Calculated properties

Within HISS, N4WZn3 (I-42m) (remark: doubtful) is found to have a direction-averaged hole mass mh (harmonic mean) of 1.566 m_0. TiNi2 (Cmcm) (-1% uniaxial strain along [010]) was studied in r2SCAN+rVV10, where its energy relative to the unstrained structure equals 0.701 meV atom⁻¹ and its longitudinal stress in uniaxial tension (+) or compression (−) equals -1.726 GPa.